1. monoclinic V6Cr5Al [C2/m, No. 12], titanium substituting for vanadium (Ti_{V}) (next to 1 Al, 7 Cr and 6 V), 1 in 12: DFT-HSE06 (remark: doubtful: the cells may differ in a second way, such as a distortion that only some of them made, so their differences needn't come from the stated change) substitution energy 0.30 eV
2. orthorhombic La3BiO7 [Cmcm, No. 63], lutetium substituting for lanthanum (Lu_{La}) (7-fold site), 1 in 12: DFT-r2SCAN substitution energy -0.12 eV
3. tetragonal lanthanum platinum borocarbide [I4/mmm, No. 139], nitrogen substituting for carbon (N_{C}), 1 in 5: DFT-r2SCAN substitution energy -1.73 eV
4. orthorhombic La2Rh4NiAs3 [C222, No. 21], lead substituting for arsenic (Pb_{As}) (4-fold site), 1 in 9: MACE-MPA-0 (machine-learned potential) substitution energy 1.59 eV
5. monoclinic Na2MnGeO4 [Pc, No. 7], iron substituting for manganese (Fe_{Mn}), 1 in 4: r²SCAN+rVV10 (remark: doubtful: it includes the strain energy of another functional's geometry) substitution energy 1.55 eV
6. rhombohedral InAlSb2 [R3m, No. 160], silicon substituting for aluminum (Si_{Al}) (site 2 of 2), 1 in 8: DFT-HSE06 substitution energy 1.77 eV
7. monoclinic Sr2CaTaO6 [P2_1/c, No. 14], yttrium substituting for calcium (Y_{Ca}), 1 in 4: DFT-PBEsol substitution energy -3.96 eV
8. orthorhombic Ti2TaNbC4 [Pmmm, No. 47], phosphorus substituting for carbon (P_{C}) (next to 2 Ta and 4 Ti), 1 in 16: DFT-PBEsol substitution energy 1.10 eV
9. cubic lutetium pyrogermanate, antimony substituting for germanium (Sb_{Ge}), 1 in 8: r²SCAN+D3(BJ)-ATM+SOC substitution energy 3.29 eV
10. kesterite Cu2ZnGeS4 [I-4], Pd substituting for Cu (site 1 of 2), 1 in 8: DFT-PBEsol substitution energy 1.00 eV
11. cubic Cu3AlTe4 [P-43m, No. 215], tin substituting for aluminum (Sn_{Al}), 1 in 4: rVV10 (remark: doubtful: it includes the strain energy of another functional's geometry) substitution energy 1.18 eV
12. tetragonal ThCo2P2 [P4/nmm, No. 129], arsenic substituting for phosphorus (As_{P}) (4-fold site), 1 in 12: r²SCAN+rVV10 (remark: doubtful: it includes the strain energy of another functional's geometry) substitution energy 0.84 eV
13. rhombohedral Pb6SnTe7 [R-3, No. 148], phosphorus substituting for tellurium (P_{Te}) (next to 5 Pb and 1 Sn), 1 in 14: DFT (LDA) (remark: doubtful) substitution energy 1.00 eV
14. orthorhombic La2NiZn3 [Pmm2, No. 25], gallium substituting for zinc (Ga_{Zn}) (next to 1 Ni and 2 Zn), 1 in 12: DFT-r2SCAN substitution energy -0.59 eV
15. fluorite-type cobalt disilicide [Fm-3m, No. 225], tungsten substituting for silicon (W_{Si}), 1 in 16: DFT-r2SCAN substitution energy 0.97 eV
16. monoclinic HfTi5N5 [C2/m, No. 12], tungsten substituting for hafnium (W_{Hf}), 1 in 4: DFT-PBEsol substitution energy 3.09 eV